## orthorhombic MgNiGeO₄ (space group Imma)
r2SCAN+U results
maximum on-site magnetic moment: 1.69 μ_B
μ_0M_s: 0.00 T
energy change from FM to the most stable non-FM ordering: -8 meV per magnetic atom

## orthorhombic Gd₂TiO₅
r2SCAN+rVV10 results
remark: the magnetic order is undecided
maximum on-site magnetic moment: 6.87 μ_B
μ_0M_s: 0.00 T
energy change from FM to the most stable non-FM ordering: -3 meV per magnetic atom

## Ag4Ta7(AsF6)F42 (space group P1)
r2SCAN+D4 results
remark: the magnetic order is undecided
maximum on-site magnetic moment: 0.62 μ_B
μ_0M_s: 0.05 T

## Ba8FeNb7O28 (space group Cm)
DFT-r2SCAN results
remark: the magnetic order is undecided
maximum on-site magnetic moment: 2.08 μ_B
μ_0M_s: 0.04 T
energy change from FM to the most stable non-FM ordering: 0.0 meV per magnetic atom

## orthorhombic Mn₅As₄ (space group Cmc2₁)
DFT-r2SCAN results
maximum on-site magnetic moment: 3.99 μ_B
μ_0M_s: 0.28 T
magnitude of the spin polarisation P at the Fermi energy: 7 %
energy change from FM to the most stable non-FM ordering: -107 meV per magnetic atom

## tetragonal V₅Sb₄ (space group I4/m)
DFT-r2SCAN results
maximum on-site magnetic moment: 1.86 μ_B
μ_0M_s: 0.36 T
magnitude of the spin polarisation P at the Fermi energy: 17 %

## tetragonal Nd₅Ir₂Pb (space group I4/mcm)
DFT-r2SCAN results
remark: 4f moments left out; the magnetic order is undecided
maximum on-site magnetic moment: 0.04 μ_B
μ_0M_s: 0.03 T
magnitude of the spin polarisation P at the Fermi energy: 4 %

## tetragonal SrFe₂AsP (space group I4mm)
DFT-r2SCAN results
maximum on-site magnetic moment: 2.67 μ_B
μ_0M_s: 0.00 T
magnitude of the spin polarisation P at the Fermi energy: 0.00 %
energy change from FM to the most stable non-FM ordering: -246 meV per magnetic atom

## monoclinic Fe₂Ni₈Ge (space group C2/m)
DFT-r2SCAN results
maximum on-site magnetic moment: 3.08 μ_B
μ_0M_s: 1.01 T
magnitude of the spin polarisation P at the Fermi energy: 49 %
energy change from FM to the most stable non-FM ordering: 10 meV per magnetic atom

## double perovskite Ca2FeWO6 (space group P21/c)
r2SCANh results
maximum on-site magnetic moment: 3.44 μ_B
μ_0M_s: 0.00 T
energy change from FM to the most stable non-FM ordering: -8 meV per magnetic atom

## popovite (Cu₅O₂(AsO₄)₂)
r2SCAN+U results
maximum on-site magnetic moment: 0.70 μ_B
μ_0M_s: 0.00 T
energy change from FM to the most stable non-FM ordering: -12 meV per magnetic atom

## cubic Co₂MnIn (space group Fm3̄m)
DFT-r2SCAN results
remark: the magnetic order is undecided
maximum on-site magnetic moment: 3.64 μ_B
μ_0M_s: 0.00 T
magnitude of the spin polarisation P at the Fermi energy: 0.00 %
energy change from FM to the most stable non-FM ordering: -2 meV per magnetic atom

## CsIrO4 (space group I41/a)
DFT-r2SCAN results
maximum on-site magnetic moment: 0.56 μ_B
μ_0M_s: 0.00 T
energy change from FM to the most stable non-FM ordering: -2 meV per magnetic atom

## tetragonal Sr₄CuFe₃O₁₂ (space group P4/mmm)
r2SCAN+U results
maximum on-site magnetic moment: 3.39 μ_B
μ_0M_s: 0.55 T
magnitude of the spin polarisation P at the Fermi energy: 21 %
energy change from FM to the most stable non-FM ordering: 35 meV per magnetic atom

## Sc2Hf3N4 (space group P-3m1)
DFT-r2SCAN results
maximum on-site magnetic moment: 0.12 μ_B
μ_0M_s: 0.00 T
magnitude of the spin polarisation P at the Fermi energy: 0.00 %
energy change from FM to the most stable non-FM ordering: -17 meV per magnetic atom

## rhombohedral GdBiTe₃ (space group R3m)
HSE06+D3 results
remark: the magnetic order is undecided
maximum on-site magnetic moment: 7.05 μ_B
μ_0M_s: 0.00 T

## Mn3Zn5 (space group Cmmm)
DFT-r2SCAN results
remark: the magnetic order is undecided
maximum on-site magnetic moment: 3.75 μ_B
μ_0M_s: 0.38 T
magnitude of the spin polarisation P at the Fermi energy: 13 %
energy change from FM to the most stable non-FM ordering: -3 meV per magnetic atom

## cubic YCu₆O₈ (space group Fm3̄m)
DFT-r2SCAN results
maximum on-site magnetic moment: 0.54 μ_B
μ_0M_s: 0.06 T
magnitude of the spin polarisation P at the Fermi energy: 1 %
energy change from FM to the most stable non-FM ordering: -48 meV per magnetic atom

## rhombohedral Zr₂CoAl₃ (space group R3̄m)
DFT-r2SCAN results
maximum on-site magnetic moment: 1.52 μ_B
μ_0M_s: 0.00 T
magnitude of the spin polarisation P at the Fermi energy: 0.00 %
energy change from FM to the most stable non-FM ordering: -43 meV per magnetic atom

## orthorhombic CoIr (space group Pmma)
DFT-r2SCAN results
maximum on-site magnetic moment: 2.00 μ_B
μ_0M_s: 0.00 T
magnitude of the spin polarisation P at the Fermi energy: 0.00 %
energy change from FM to the most stable non-FM ordering: -21 meV per magnetic atom

## tetragonal Mn₃Pd (space group P4̄m2)
DFT-r2SCAN results
maximum on-site magnetic moment: 3.97 μ_B
μ_0M_s: 0.00 T
magnitude of the spin polarisation P at the Fermi energy: 0.00 %
energy change from FM to the most stable non-FM ordering: -207 meV per magnetic atom

## YCrTeO6 (space group P-31c)
DFT-HSE06 results
maximum on-site magnetic moment: 2.44 μ_B
μ_0M_s: 0.00 T
energy change from FM to the most stable non-FM ordering: -4 meV per magnetic atom

## tetragonal CeCoSb₂ (space group P4/nmm)
DFT-r2SCAN results
remark: the magnetic order is undecided
maximum on-site magnetic moment: 1.38 μ_B
μ_0M_s: 0.05 T
magnitude of the spin polarisation P at the Fermi energy: 65 %

## Mn4Co11Ge5 (space group I4/m)
DFT-r2SCAN results
maximum on-site magnetic moment: 3.32 μ_B
μ_0M_s: 1.36 T
magnitude of the spin polarisation P at the Fermi energy: 100 %
energy change from FM to the most stable non-FM ordering: 131 meV per magnetic atom